Computed values

GFN1-xTB (tight binding) gives monoclinic Mo3VS7Se in Cm (uniaxial strain ∥ [001]: -1%) an electronic density of states near the Fermi level (within about 0.4 eV) of 0.554 states/eV per atom.
PBEsol gives monoclinic IrAg2PbF8 in P2/m a net magnetic moment μ of 0.08 μ_B/atom.
SevenNet-0 (machine-learned potential) predicts that tetragonal MnBaAs in P4/nmm (remark: doubtful: it relaxed to a cell whose proportions differ from the given one's by over 8%) has a C11 of 52.89 GPa, a C12 of 10.78 GPa, a C13 of 0.09 GPa, a C33 of 0.17 GPa and a C44 of -0.09 GPa.
LDA gives trigonal PbAl4 in P-3m1 an electronic density of states near the Fermi level (within about 0.2 eV) of 0.448 states/eV per atom.
MACE-MPA-0 (machine-learned potential) gives SrIrGe3 in I4mm (+0.75% uniaxial strain along [110]) a V/N of 20.8 A^3/atom.
LAK gives cubic HgAt in Fm-3m an electronic density of states near the Fermi level (within about 0.2 eV) of 0.713 states/eV per atom and an average band velocity magnitude at E_F of 5.970 10⁵ m/s.
r2SCAN predicts that Ba3GeAlSn2 in Imm2 (-1.5% uniaxial strain along [100]) has a V/N of 34.8 A^3/atom.
rigid-ion Morse (force field) predicts that TiGe2SiO8 in Cmmm has a V/N of 9.4 A^3/atom.
HSE06 gives tetragonal GaInCuAgSe4 in I-4 ((100) biaxial strain, ε = +1%) a calculated E_g^dir of 1.058 eV, an E_strained − E_unstrained of 0.912 meV atom⁻¹ and a half-trace of the in-plane stress tensor (compression negative) of 0.618 GPa.
HSE06+D3 predicts that bcc sulfur hexafluoride (P = 4 GPa) has a calculated E_gap of 9.45 eV.
PBEsol predicts that trigonal Cu5NiCo4 in P3m1 has an electronic density of states near the Fermi level (within about 0.2 eV) of 0.789 states/eV per atom, a spin polarisation in the vicinity of the Fermi level of -56.44 % and a maximum local spin moment of 1.669 μB.
r2SCAN gives monoclinic ZrAl2ZnN4 in Pm a V/N of 12.0 A^3/atom.
PBEsol+D3(BJ) predicts that a two-dimensional crystal of indium monoselenide (ε_xx = +1.6%, other strain components zero, x ∥ shortest lattice vector) has an ionization energy of 6.02 eV.
r2SCAN predicts that monoclinic ScYSe2O6F2 in Pm (+1.6% biaxial strain in (010), no Poisson relaxation) (remark: doubtful) has a harmonic average of the effective mass of holes over crystal directions of 2.274 m₀.
PBEsol+U+SOC gives trigonal praseodymium oxysulfide in P-3m1 ((11-20) biaxial strain, ε = +1.5%) a maximum local spin moment of 1.864 μB and a maximum on-site orbital magnetic moment (absolute value) of 1.596 μB.
HSEsol gives Ni6CuAgAl4 in I4/mmm a calculated E_gap of 0.00 eV.
PET-OMat-S (machine-learned potential) predicts that tetragonal Ir8Ge in I4/mmm has a V/N of 14.6 A^3/atom.
r2SCAN predicts that tetragonal Hg2Mg2Sr in I4/mmm ((100) biaxial strain, ε = +0.8%) (remark: doubtful: the k-mesh, or the interpolation on it, may be too coarse) has a strain perpendicular to the (100) plane of -1.317 %.
SevenNet-0 (machine-learned potential) predicts that orthorhombic AgNaSe in Cmme (remark: doubtful: it relaxed to a cell whose proportions differ from the given one's by over 8%) has an enthalpy of formation of -0.60 eV/atom.
r2SCANh predicts that scheelite-type ErAsO4 (in the GdAsO4 lattice) has a calculated E_gap of 4.72 eV.
r2SCAN predicts that orthorhombic Ni3Pd3Mn2 in Pmmm has a net magnetic moment μ of 1.37 μ_B/atom.
PBEsol predicts that UCo2 in Fd-3m has an enthalpy of formation of -0.26 eV/atom.
MACE-MPA-0 (machine-learned potential) predicts that orthorhombic Pt5Mn in Cmmm (remark: without LO-TO splitting) has a highest optical phonon frequency at Γ of 199 cm-1.
r2SCAN gives hexagonal SnGaLa in P6/mmm an electronic density of states near the Fermi level (within about 0.2 eV) of 0.316 states/eV per atom.
r2SCAN+rVV10 gives orthorhombic ordered Mg0.5Zn0.5CuO2 in Pmm2 (in the MgSn2ZnO4 lattice) a net magnetic moment μ of 0.23 μ_B/atom.
PET-OMat-S (machine-learned potential) predicts that HfRuGe in Pnma has a wavenumber of the lowest-lying optical phonon at the Brillouin zone centre (negative if imaginary) of 64.76 cm-1.
HSE06 predicts that AgBi3O6 in P2/m has a calculated E_gap of 1.48 eV.
r2SCAN+D4 gives orthorhombic selenium monoxide in Ama2 a harmonic average of the effective mass of holes over crystal directions of 0.628 m₀.
PBEsol+DMFT gives tetragonal Au5Ti3 in P4/mmm (under +0.75% shear between [001] and [100]) a largest long-lived d-shell local moment in the paramagnetic state of 0.435 μB, a largest instantaneous d-electron local moment of 1.701 μB and a quasiparticle mass renormalisation of 1.420.
r2SCAN gives YPtAlGe in Cmcm (-1.5% biaxial strain in the (001) plane) an electronic density of states near the Fermi level (within about 0.2 eV) of 0.452 states/eV per atom.
MS-PBEl gives tetragonal In4Ag3LiBa2 in P-4m2 an electronic density of states near the Fermi level (within about 0.2 eV) of 0.691 states/eV per atom.
HSE06 gives Hf2WSi2Ge in Cmmm an enthalpy of formation of -0.24 eV/atom.